Calculated properties

At the r2SCAN+rVV10 level, monoclinic INbS4 [C2/c, #15] shows an optical absorption per unit volume of a small spherical particle in water between 400 and 700 nm of 9.5 μm²/μm³ and an optical absorption per unit volume of a small spherical particle in water between 700 and 1350 nm of 8.3 μm²/μm³. At the DFT-r2SCAN level, orthorhombic Fe2InY2 [Cmmm, #65] shows a net magnetization of 0.43 T and a Fermi-level spin polarization of -30 %. According to r2SCAN+U, monoclinic Mg5O6V [C2/m, #12] has a formation energy from the elements of -2.88 eV/atom. At the r2SCAN+U shifted to the HSE06 gap level, orthorhombic MgMoNiO9P2 [Pnma, #62] shows a refractive index extrapolated to infinite wavelength of 1.83, an electronic dielectric constant of 3.37, a RI at 589 nm of 1.92, a static electronic birefringence of 0.067, a birefringence at 589 nm of 0.037 and a direct absorption edge (α = 1 μm⁻¹) of 2.19 eV. At the DFT-r2SCAN level, monoclinic La2NS [C2/m, #12] shows an average volume per atom of 22.3 A^3/atom. According to r2SCAN+U, monoclinic CrO4Sn [P21/c, #14] has a hull distance of 69 meV per atom, a calculated density of 6.04 g/cc and a DFT+SOC formation energy of -1.949 eV/atom. According to r2SCAN+rVV10 shifted to the HSE06 gap, triclinic C9H7NaO7 [P-1, #2] has a direct absorption edge (α = 1 μm⁻¹) of 4.43 eV, a theoretical offset of the absorption onset above the band gap of 0.14 eV, a direct absorption edge (α = 10 μm⁻¹) of 4.53 eV, an absorption coefficient at 589 nm from direct transitions of 0.00 per μm and a photovoltaic efficiency limit of a 0.5 μm film from direct optical transitions of 0.0 %. According to r2SCAN shifted to the HSE06 gap, Na2CeCdO4 [P2/m] has a refractive index at 589 nm at 39° to the c axis of 1.88, a refractive index nb at 589 nm of 2.01 and a n (λ = 589 nm, E at 20° to a) of 2.05. According to r2SCAN+rVV10, orthorhombic CsHgPrSe3 [Cmcm, #63] has a formation energy from the elements of -1.46 eV/atom. According to DFT-r2SCAN, Ti4InGe7 [I-4m2] has an average atomic basin volume of titanium from Bader analysis of 11.0 Å³, an average atomic basin volume of indium from Bader analysis of 18.2 Å³ and an average atomic basin volume of germanium from Bader analysis of 19.5 Å³. According to DFT-r2SCAN, tetragonal Ge4La2MnPt3 [P-4m2, #115] has a logarithmic derivative of the magnetic moment with respect to volume of 0.45 and a bulk modulus under hydrostatic loading of 122 GPa. According to DFT-r2SCAN, tetragonal IrLaRhSb2 [P4/nmm, #129] has a D(EF) with spin-orbit interaction of 0.59 per eV per atom. At the DFT-r2SCAN level, RbLiZnS2 [I-4m2] shows a conduction-band effective mass of 0.29 m_e. At the DFT-r2SCAN level, tetragonal MoPdPtRh [P4mm, #99] shows a zz component of the Pd electric-field-gradient tensor in its principal axis system of 1.32 ×10²¹ V/m², a η of the EFG at Pd of 0.00, a magnitude of CQ(Pd) of 21.1 MHz and a Pd NQR frequency ν_NQR (highest line) of 6.33 MHz. At the DFT-r2SCAN level, monoclinic Ce2Li3Se6Y [C2/m, #12] shows an effective electron mass at 3° to the ab-plane normal of 0.86 m_e, a me* along b of 0.99 m_e and an effective mass of electrons at an angle of 3° to the crystallographic a axis of 1.0 m_e. At the r2SCAN+U level, trigonal AcCrMoO6 [P312, #149] shows a zz component of the Mo electric-field-gradient tensor in its principal axis system of 2.04 ×10²¹ V/m², a η of the EFG at Mo of 0.00, a magnitude of CQ(Mo) of 1.08 MHz, a Mo NQR frequency ν_NQR (highest line) of 0.325 MHz, a zz component of the O electric-field-gradient tensor in its principal axis system of -1.56 ×10²¹ V/m² and a η of the EFG at O of 0.71. According to r2SCAN+U+rVV10, V3OF11 [P21] has a zz component of the O electric-field-gradient tensor in its principal axis system of -3.41 ×10²¹ V/m², a η of the EFG at O of 0.55, a magnitude of CQ(O) of 2.11 MHz and an O NQR frequency ν_NQR (highest line) of 0.601 MHz. At the DFT-r2SCAN level, tetragonal AgCuPd4 [P4/mmm, #123] shows an ε″ (interband, 3 eV) of 9.6 and an ε″ (interband, 5 eV) of 5.3. According to DFT-r2SCAN, tetragonal Al16Co3Zr4 [P4/mmm, #123] has an interband ε2 averaged over 800–2500 nm of 36. According to DFT-r2SCAN, monoclinic CrPdPt3 [C2/m, #12] has a ρ × λ (worst axis) of 20.0 ×10⁻¹⁶ Ω m². At the DFT-r2SCAN level, orthorhombic B10Ca2Fe [Pbam, #55] shows a number of electrons in occupied 3d states per Fe atom of 6.5, a Fe 3d-band center vs. EF (occupied states) of -3.15 eV, a number of electrons in occupied 2p states per B atom of 2.6 and a B 2p-band center vs. EF (occupied states) of -4.46 eV. According to r2SCAN+rVV10, monoclinic Ag2GaTe3 [Cc, #9] has an average volume per atom of 30.2 A^3/atom. According to DFT-r2SCAN, monoclinic NTiZr3 [C2/m, #12] has an average net Bader charge per Zr atom of 0.47 e, an average net Bader charge per Ti atom of 0.57 e and an average net Bader charge per N atom of -1.97 e. According to DFT-r2SCAN, hexagonal Se2SnTi [P63/mmc, #194] has a zz component of the Se electric-field-gradient tensor in its principal axis system of 5.93 ×10²¹ V/m² and a η of the EFG at Se of 0.00.